* Co2VSi in Fm-3m: r2SCAN FM stabilisation energy against the most favourable competing order 98.7 meV per magnetic atom
* La₂CoO₄ in I4/mmm: r2SCAN+U FM stabilisation energy against the most favourable competing order -104 meV per magnetic atom
* Co2Mn2OS3 in C2: r2SCAN FM stabilisation energy against the most favourable competing order -260 meV per magnetic atom
* MnFe₂SnS₆ in P-3m1: r2SCAN FM stabilisation energy against the most favourable competing order -352 meV per magnetic atom
* LiCr2O4 in Pmc21: r2SCAN+U FM stabilisation energy against the most favourable competing order 26 meV per magnetic atom
* CaCr2Se4 in Fd-3m: r2SCAN FM stabilisation energy against the most favourable competing order 29 meV per magnetic atom
* KMnO₂ in Pmc2₁: r2SCAN+U+rVV10 FM stabilisation energy against the most favourable competing order -49 meV per magnetic atom
* Ni2MnS3 in P63/mcm: r2SCAN FM stabilisation energy against the most favourable competing order -132 meV per magnetic atom
* Rb₃Fe₂Br₂Cl₇ in C2/m: r2SCAN+U+rVV10 FM stabilisation energy against the most favourable competing order -78.4 meV per magnetic atom
* nickel rhodite in Imma: r2SCAN+U FM stabilisation energy against the most favourable competing order -5 meV per magnetic atom
* Co₂BiTe in P-6m2: r2SCAN FM stabilisation energy against the most favourable competing order 102 meV per magnetic atom
* lithium nickel oxide in I4₁/amd: r2SCAN+U+rVV10 FM stabilisation energy against the most favourable competing order -7 meV per magnetic atom